Simulation summary

Y<sub>3</sub>LuS<sub>3</sub>O<sub>4</sub> [Amm2] by PBEsol => hole conductivity effective mass (directional harmonic mean) 0.852 m_0, Y<sub>4</sub>S<sub>3</sub>O<sub>4</sub>–Lu<sub>4</sub>S<sub>3</sub>O<sub>4</sub> mixing energy (Amm2 endmembers as reference) -2.616 meV/atom
Mg<sub>5</sub>HfAg<sub>4</sub> [P4/mmm] by PET-OMAD-S (machine-learned potential) => elastic tensor component C<sub>44</sub> 56.83 GPa, Poisson's ratio from the Hill-averaged bulk and shear moduli 0.313, longitudinal wave velocity of the polycrystalline aggregate 4.042 km s⁻¹, shear sound speed (polycrystalline) 2.109 km s⁻¹, θ<sub>D</sub>^el 266.2 K
ordered Cd<sub>0.5</sub>Zn<sub>0.5</sub>S<sub>0.75</sub>Te<sub>0.25</sub> [R3m], (11-20) surface, film thickness 8.1 Å by r²SCAN => specific surface energy 0.2 J m-2
KBiO<sub>2</sub> [C2/c], (100) surface, film thickness 6.4 Å by TPSS => conduction band minimum below the vacuum level 2.4 eV